{"formula": "ZrTiSi4", "sg": "F222, no. 22", "xc": "DFT (PBE)", "N(E) within ~0.2 eV of EF [states/eV per atom]": 0.363}
{"formula": "MoReS4", "sg": "Cm, no. 8", "xc": "DFT (PBEsol)", "N(E) within ~0.2 eV of EF [states/eV per atom]": 0.432}
{"formula": "ZrPtSi2", "sg": "Pmn21", "case": "(100) surface, 4.1 Å film", "xc": "DFT (PBE)", "N(E) within ~0.2 eV of EF [states/eV per atom]": 0.490}
{"formula": "HfNi2Si2", "sg": "I4/mmm", "case": "(100) surface, 7.4 Å film", "xc": "DFT (PBE)", "N(E) within ~0.2 eV of EF [states/eV per atom]": 0.822}